Simulation summary

Crystal; Functional; Remark; ν_imag of the transition state (magnitude, slab frozen) [cm^-1]; E_ZPE(TS) − E_ZPE(IS) [eV]
reaction Ru(CH3CH)Cp(CO)2* → RuCp(CO)2* + CH3CH* on Ru(10-11); rev-vdW-DF2; a lower path, on which other bonds change too, may exist; 139; -0.06